Calculations on the EI fragmentation of gaseous Li(O2CH) to Li⁺ (Li(O2CH) + e⁻ → Li⁺ + O2CH + 2e⁻) with CCSD(T)//ωB97X-D3(BJ) (remark: not checked against measurements) yield a thermochemical threshold energy at 0 K of 10.84 eV.
With B2GP-PLYP-D3(BJ)//ωB97X-D3(BJ), we obtain for the electron-induced heterolytic cleavage TeOF2 → TeOF⁺ + F⁻ in the gas phase (remark: not checked against measurements) a thermochemical threshold energy at 0 K of 9.98 eV.
With B2GP-PLYP-D3(BJ)//ωB97X-D3(BJ), we obtain for the gas-phase dissociative electron attachment e⁻ + PCl2(OEt) → PCl2 + OEt⁻ (remark: not checked against measurements) a thermochemical threshold energy at 0 K of 2.13 eV.
With B2GP-PLYP-D3(BJ)//ωB97X-D3(BJ), we obtain for the gas-phase DEA reaction e⁻ + S2F10 → SF5⁻ + SF5 (parent molecule: disulfur decafluoride) (remark: not checked against measurements) a thermochemical threshold energy at 0 K of -2.53 eV.
Calculations on the gas-phase dissociative electron attachment e⁻ + Ga(allyl)Me2 → GaMe2⁻ + allyl with r2SCAN-D4//ωB97X-D3(BJ) (remark: not checked against measurements) yield a thermochemical threshold energy at 0 K of 1.42 eV.
Calculations on the gas-phase dissociative electron attachment e⁻ + Ti(NH2) → Ti + NH2⁻ with B2GP-PLYP-D3(BJ)//ωB97X-D3(BJ) (remark: not checked against measurements; a ground state's spin is unsure) yield a thermochemical threshold energy at 0 K of 2.58 eV.
Calculations on the gas-phase DEA reaction MnCl3 + e⁻ → MnCl2 + Cl⁻ with CCSD(T)//ωB97X-D3(BJ) (remark: not checked against measurements) yield a thermochemical threshold energy at 0 K of -2.02 eV.
Calculations on the gas-phase dissociative ionization e⁻ + MoCl(OEt) → Mo(OEt) + Cl⁺ + 2 e⁻ with ωB97M-V//ωB97X-D3(BJ) (remark: not checked against measurements) yield a thermochemical threshold energy at 0 K of 17.35 eV.
With ωB97M-V//ωB97X-D3(BJ), we obtain for the gas-phase dissociative electron attachment e⁻ + dmp → (CH3)2NCH2CH2CH⁻ + H (parent molecule: 3-dimethylaminopropyl radical) (remark: not checked against measurements) a thermochemical threshold energy at 0 K of 3.96 eV.
Calculations on the gas-phase dissociative ionization e⁻ + AlMe(OEt) → AlMe⁺ + OEt + 2 e⁻ with r2SCAN-D4//ωB97X-D3(BJ) (remark: not checked against measurements; a structure keeps a stray imaginary mode) yield a thermochemical threshold energy at 0 K of 11.01 eV.
With CCSD(T)//ωB97X-D3(BJ), we obtain for gas-phase dissociative attachment (e + Rh(SiH3)(CO) → CO + Rh(SiH3)⁻) (remark: not checked against measurements; some of this molecule's thresholds have a large triples correction) a thermochemical threshold energy at 0 K of 0.69 eV.
With ωB97M-V//ωB97X-D3(BJ), we obtain for the gas-phase dissociative electron attachment e⁻ + HfF2(NMe2) → HfF2 + NMe2⁻ (remark: not checked against measurements; the spin-orbit correction may lower a closed shell slightly too much) a thermochemical threshold energy at 0 K of 3.33 eV.
With PBE0-D3(BJ)//ωB97X-D3(BJ), we obtain for the gas-phase ion-pair formation e⁻ + LaCl3(OMe2) → LaCl2(OMe2)⁺ + Cl⁻ + e⁻ (remark: not checked against measurements) a thermochemical threshold energy at 0 K of 7.03 eV.
Calculations on dissociative electron attachment to gas-phase GeF yielding F⁻ and Ge with r2SCAN-D4//ωB97X-D3(BJ) (remark: not checked against measurements; an atom's spin-orbit lowering may be too small) yield a thermochemical threshold energy at 0 K of 2.04 eV.
With B2GP-PLYP-D3(BJ)//ωB97X-D3(BJ), we obtain for the gas-phase dissociative ionization e⁻ + iPr-amd → CH3CHNC(CH3)NCH(CH3)2 + CH3⁺ + 2 e⁻ (parent molecule: the neutral radical of the N,N'-diisopropylacetamidinato ligand) (remark: not checked against measurements) a thermochemical threshold energy at 0 K of 10.65 eV.
With CCSD(T)//ωB97X-D3(BJ), we obtain for electron-induced ion-pair dissociation of gaseous CHF2CHF2 into CHF2⁺ and CHF2⁻ (parent molecule: 1,1,2,2-tetrafluoroethane) (remark: not checked against measurements) a thermochemical threshold energy at 0 K of 12.00 eV.
With CCSD(T)//ωB97X-D3(BJ), we obtain for the gas-phase ion-pair formation e⁻ + SiF2(SMe) → SiF(SMe)⁺ + F⁻ + e⁻ (remark: not checked against measurements) a thermochemical threshold energy at 0 K of 10.32 eV.
Calculations on the gas-phase dissociative ionization e⁻ + CHFBrI → CHBrI + F⁺ + 2 e⁻ with B2GP-PLYP-D3(BJ)//ωB97X-D3(BJ) (remark: this method's mean absolute error is over its lab check's limit) yield a thermochemical threshold energy at 0 K of 21.80 eV.
With PBE0-D3(BJ)//ωB97X-D3(BJ), we obtain for the gas-phase dissociative ionization e⁻ + CHF2O → HCOF⁺ + F + 2 e⁻ (parent molecule: difluoromethoxy radical) (remark: not checked against measurements) a thermochemical threshold energy at 0 K of 13.36 eV.
Calculations on the gas-phase ion-pair formation e⁻ + Rh(MeCp)(CO)2 → Rh(MeCp)(CO)⁻ + CO⁺ + e⁻ with ωB97M-V//ωB97X-D3(BJ) (remark: not checked against measurements) yield a thermochemical threshold energy at 0 K of 14.95 eV.
With r2SCAN-D4//ωB97X-D3(BJ), we obtain for the gas-phase dissociative electron attachment e⁻ + ZrF2(NMe2) → ZrF2 + NMe2⁻ (remark: not checked against measurements; a ground state's spin is unsure) a thermochemical threshold energy at 0 K of 3.58 eV.
With CCSD(T)//ωB97X-D3(BJ), we obtain for the gas-phase dissociative electron attachment e⁻ + RhCl2(NH2) → RhCl(NH2) + Cl⁻ (remark: not checked against measurements; some of this molecule's thresholds have a large triples correction; a ground state's spin is unsure) a thermochemical threshold energy at 0 K of -0.59 eV.
With CCSD(T)//ωB97X-D3(BJ), we obtain for the gas-phase dissociative ionization e⁻ + Be(OH) → Be + OH⁺ + 2 e⁻ (remark: not checked against measurements) a thermochemical threshold energy at 0 K of 17.42 eV.
Calculations on the gas-phase dissociative ionization e⁻ + Al(MeCp)Me2 → Al(MeCp)Me + CH3⁺ + 2 e⁻ with r2SCAN-D4//ωB97X-D3(BJ) (remark: not checked against measurements) yield a thermochemical threshold energy at 0 K of 13.17 eV.
With PBE0-D3(BJ)//ωB97X-D3(BJ), we obtain for the gas-phase dissociative ionization e⁻ + GaCl2(OPh) → GaCl2⁺ + OPh + 2 e⁻ (remark: not checked against measurements) a thermochemical threshold energy at 0 K of 10.93 eV.
Calculations on the gas-phase dissociative ionization e⁻ + CrBr → Cr⁺ + Br + 2 e⁻ with ωB97M-V//ωB97X-D3(BJ) (remark: not checked against measurements; includes a large, rough spin-orbit shift) yield a thermochemical threshold energy at 0 K of 10.04 eV.
Calculations on the gas-phase DEA reaction IrCl(NH2) + e⁻ → Ir(NH2) + Cl⁻ with PBE0-D3(BJ)//ωB97X-D3(BJ) (remark: not checked against measurements; a ground state's spin is unsure) yield a thermochemical threshold energy at 0 K of 0.40 eV.
Calculations on the gas-phase dissociative ionization e⁻ + ZrF2(NMe2) → ZrF(NMe2)⁺ + F + 2 e⁻ with ωB97M-V//ωB97X-D3(BJ) (remark: not checked against measurements) yield a thermochemical threshold energy at 0 K of 13.06 eV.
Calculations on gas-phase dissociative attachment (e + SnF(NH2)3 → NH2 + SnF(NH2)2⁻) with CCSD(T)//ωB97X-D3(BJ) (remark: not checked against measurements) yield a thermochemical threshold energy at 0 K of 0.56 eV.
With PBE0-D3(BJ)//ωB97X-D3(BJ), we obtain for the gas-phase dissociative ionization e⁻ + BH3(py) → BH2(py) + H⁺ + 2 e⁻ (py: pyridine) (remark: not checked against measurements) a thermochemical threshold energy at 0 K of 16.48 eV.
Calculations on dissociative ionization of gas-phase ReBr4 by electron impact to give ReBr3⁺ + Br + 2e⁻ with ωB97M-V//ωB97X-D3(BJ) (remark: not checked against measurements) yield a thermochemical threshold energy at 0 K of 10.66 eV.
With PBE0-D3(BJ)//ωB97X-D3(BJ), we obtain for the gas-phase dissociative electron attachment e⁻ + FeH2(CO) → FeH(CO) + H⁻ (remark: not checked against measurements; a ground state's spin is unsure) a thermochemical threshold energy at 0 K of 1.10 eV.